DFT results

formula  space group  system  theory  formation energy [eV]
Zn10STe9  P1  neutral Te vacancy (site 6 of 9), 40-atom cell, from the pure elements  MACE-MPA-0 (machine-learned potential)  2.84